{"formula": "amorphous multicomponent oxide with In, Ga and Zn cations in a mole ratio of 1:1:2", "case": "O atom (bonded to 2 Ga and 1 Zn; 3.50 Å from the defect) at an O vacancy with one H 4.8 Å away (charge -1; as H on metal; the missing O was bonded to 1 In and 2 Zn; the metals nearest to the vacant site are In at 1.4 Å, Zn at 2.0 Å, Zn at 2.5 Å, Zn at 3.1 Å and Zn at 3.3 Å)", "xc": "HSE06 on r2SCAN geometries", "remark": "such values missed their lab check; a learned potential made the glass; metals trap two of the electrons, and in HSE06 such forms are almost never as stable as charge +1", "NQCC C_Q for ¹⁷O [MHz]": 4.53}
{"formula": "amorphous multicomponent oxide with In, Ga and Zn cations in a mole ratio of 10:1:1", "case": "O atom (bonded to 4 In; 3.27 Å from the defect) at interstitial H (charge -1; as a hydroxyl; nearest metals Ga at 2.7 Å, Zn at 2.7 Å, In at 2.8 Å, In at 3.0 Å and In at 3.2 Å)", "xc": "LAK on r2SCAN geometries", "remark": "such values missed their lab check; a learned potential made the glass; it may ionize in a larger cell; metals trap two of the electrons, and in HSE06 such forms are almost never as stable as charge +1; includes a lasting rearrangement of the glass", "NQCC C_Q for ¹⁷O [MHz]": 2.35}
{"formula": "amorphous multicomponent oxide with In, Ga and Zn cations in a mole ratio of 2:3:1", "case": "O atom (bonded to 1 In and 2 Ga; 2.85 Å from the defect) at interstitial H (charge +1; as a hydroxyl; nearest metals Ga at 2.4 Å, Ga at 2.5 Å, Ga at 2.9 Å, Ga at 2.9 Å and In at 3.4 Å)", "xc": "r²SCAN", "remark": "such values missed their lab check; a learned potential made the glass", "NQCC C_Q for ¹⁷O [MHz]": 6.10, "asymmetry parameter of the nuclear quadrupole interaction": 0.69}
{"formula": "amorphous In-Ga-Zn oxide (In:Ga:Zn = 5:1:6)", "case": "O atom (bonded to 4 Zn; 3.32 Å from the defect) at an O vacancy (charge 0; the missing O was bonded to 1 In and 3 Zn; nearest metals In at 1.8 Å, Zn at 1.9 Å, Zn at 2.1 Å, Zn at 2.7 Å and Zn at 3.7 Å)", "xc": "r²SCAN", "remark": "such values missed their lab check; a learned potential made the glass", "NQCC C_Q for ¹⁷O [MHz]": 2.75, "asymmetry parameter of the nuclear quadrupole interaction": 0.65}
{"formula": "amorphous oxide of Ga and Zn in the atomic ratio 1:1", "case": "O atom (bonded to 2 Ga and 2 Zn; 3.65 Å from the defect) at interstitial H (charge -1; as a hydroxyl; nearest metals Zn at 2.4 Å, Ga at 2.5 Å, Ga at 2.6 Å, Zn at 2.7 Å and Ga at 3.0 Å)", "xc": "LAK on r2SCAN geometries", "remark": "such values missed their lab check; a learned potential made the glass; metals trap two of the electrons; includes a lasting rearrangement of the glass", "NQCC C_Q for ¹⁷O [MHz]": 2.03}
{"formula": "amorphous multicomponent oxide with In, Ga and Zn cations in a mole ratio of 3:2:1", "case": "O atom (bonded to 3 In and 1 Zn; 3.98 Å from the defect) at interstitial H (charge -1; as H on metal; nearest metals In at 1.9 Å, In at 2.2 Å, In at 2.7 Å, In at 2.8 Å and Ga at 2.9 Å)", "xc": "LAK on r2SCAN geometries", "remark": "such values missed their lab check; a learned potential made the glass; usually not the lowest form at this charge", "NQCC C_Q for ¹⁷O [MHz]": 1.89}
{"formula": "amorphous oxide of Ga and Zn in the atomic ratio 5:1", "case": "O atom (neighbours Ga at 1.92 Å (which has 5 O), Ga at 1.96 Å (5 O), Zn at 1.96 Å (4 O), Zn at 2.18 Å (4 O); 2.53 Å from the defect) at interstitial H (charge -1; as H on metal; nearest metals Zn at 1.7 Å, Ga at 1.7 Å, Zn at 2.8 Å, Ga at 3.1 Å and Ga at 3.1 Å)", "xc": "LAK on r2SCAN geometries", "remark": "such values missed their lab check; a learned potential made the glass; usually not the lowest form at this charge", "NQCC C_Q for ¹⁷O [MHz]": 2.43, "asymmetry parameter of the nuclear quadrupole interaction": 0.33}
{"formula": "amorphous Ga-Zn oxide (Ga:Zn = 1:5)", "case": "O atom (bonded to 1 Ga and 3 Zn at 1.84 to 2.11 Å), defect-free, quenched sample 3", "xc": "HSE06 on r2SCAN geometries", "remark": "such values missed their lab check; a learned potential made the glass", "NQCC C_Q for ¹⁷O [MHz]": 2.55}